Calculated properties

## low-density amorphous structure of InGaZnO4 at 4.75 grams per cubic centimetre, O atom (bonded to 1 In, 1 Ga and 1 Zn at 1.79 to 2.11 Å), no defects, quench #5
HSE06 on r²SCAN geometries results
remark: such values missed their lab check; a learned potential made the glass
C_Q(¹⁷O): 5.50 MHz